{"formula": "AgGaBr₄", "sg": "C2/m", "xc": "PET-OMat-S+D3(BJ) (machine-learned potential)", "incompressibility [GPa]": 21}
{"formula": "NbW", "sg": "Cmmm", "case": "neutral vacancy on the Nb sublattice, supercell size: 32 atoms", "xc": "r²SCAN", "DOS near E_F (about ±0.4 eV) [states/eV per atom]": 0.694}
{"formula": "HfZrS3Te", "sg": "Cm", "xc": "r2SCAN+D3(BJ)", "V/N [A^3/atom]": 25.1}
{"formula": "TiZrPTe₂", "case": "neutral vacancy on the Te sublattice (next to 1 Ti and 2 Zr) in a sheet, 20-atom host supercell, chemical potentials taken from the elemental phases", "xc": "PET-MAD-S 1.6 (machine-learned potential)", "formation enthalpy [eV]": 2.16}
{"formula": "antimony trisulfide", "case": "ultrathin sheet", "xc": "PBE", "valence band maximum below the vacuum level [eV]": 5.49}
{"formula": "ZnHfO₂F₂", "sg": "Cm", "xc": "PBEsol", "mass density [g/cc]": 7.923, "average nearest-neighbour interatomic distance [angstrom]": 2.115, "mean Zn–neighbor distance (8 nearest neighbors) [angstrom]": 2.304}
{"formula": "In3AlPSb3", "sg": "Amm2", "xc": "PBEsol", "V/N [A^3/atom]": 30.9}
{"formula": "KTl₂Bi", "sg": "Fm3̄m", "case": "(110) surface, t_film = 5.8 Å", "xc": "PBE+D3", "remark": "doubtful", "DOS near E_F (about ±0.2 eV) [states/eV per atom]": 0.227}